Computed values

Calculations on a C atom (bonded to 3 C and Ru; one of 2 alike) of intact adsorbed Ru(EtCp)2 on bare, unpassivated (111) Cu2O (adsorbate coverage of 0.81 per nm²) with r2SCAN+rVV10 (remark: another termination may be more stable; the surface is metastable, as it has a lower form) yield a shortest C–C bond of 1.43 Å, a longest C–C bond of 1.50 Å, a C-Ru bond distance of 2.18 Å and a height above the topmost non-hydrogen atom of the adsorbate-free surface of 4.5 Å.